DFT results

| Compound | Space group | System | Functional | Result |
|---|---|---|---|---|
| Cd$_{3}$In$_{2}$GeO$_{8}$ | Cm | (001)-plane biaxial strain: +0.75% | PBE | cell parameter a 18.46 Å; b 3.426 Å; lattice constant c 6.302 Å; volumetric mass density 6.440 g cm⁻³; average nearest-neighbor distance 2.066 Å; shortest center-to-vertex distance in the O coordination polyhedron 1.791 Å |
| SnSi$_{3}$C$_{2}$Ge$_{2}$ | Amm2 | 1.5 GPa | PBEsol | cell parameter a 3.783 Å; b 6.331 Å; lattice constant c 10.73 Å; volumetric mass density 4.809 g cm⁻³; average nearest-neighbor distance 2.060 Å; shortest center-to-vertex distance in the Si coordination polyhedron 1.878 Å |
| BaNiSe$_{2}$ | R$\bar{3}$m | - | PBEsol | cell parameter a 4.088 Å; lattice constant c 19.48 Å; volumetric mass density 6.255 g cm⁻³; average nearest-neighbor distance 2.757 Å; shortest center-to-vertex distance in the Ni coordination polyhedron 2.622 Å; d$_{max}$ from Ni to its first coordination shell 2.622 Å |
| Sb$_{2}$FeGaO$_{6}$ | R3 | - | PBEsol | cell parameter a 5.555 Å; lattice constant c 13.98 Å; volumetric mass density 6.204 g cm⁻³; average nearest-neighbor distance 1.949 Å; shortest center-to-vertex distance in the O coordination polyhedron 1.915 Å; d$_{max}$ from O to its first coordination shell 2.194 Å |
| ordered Ga$_{0.5}$Al$_{0.5}$P | P$\bar{4}$m2 | - | PBE | cell parameter a 3.895 Å; lattice constant c 5.500 Å; volumetric mass density 3.157 g cm⁻³; average nearest-neighbor distance 2.382 Å; shortest center-to-vertex distance in the Al coordination polyhedron 2.380 Å; d$_{max}$ from Al to its first coordination shell 2.380 Å |
| V$_{3}$Mn$_{3}$C | Fd$\bar{3}$m | - | PBE | cell parameter a 10.81 Å |
| TaW$_{3}$Si$_{8}$ | C2/m | - | PBE | cell parameter a 8.582 Å; b 3.240 Å; lattice constant c 12.58 Å; volumetric mass density 9.505 g cm⁻³; average nearest-neighbor distance 2.634 Å; β angle of the conventional unit cell 107.0 degrees |
| BaAl$_{2}$SnO$_{6}$ | P4/mmm | 4 GPa | PBEsol | cell parameter a 3.771 Å; lattice constant c 7.335 Å; volumetric mass density 6.463 g cm⁻³; average nearest-neighbor distance 1.996 Å; shortest center-to-vertex distance in the Sn coordination polyhedron 2.479 Å; d$_{max}$ from Sn to its first coordination shell 2.667 Å |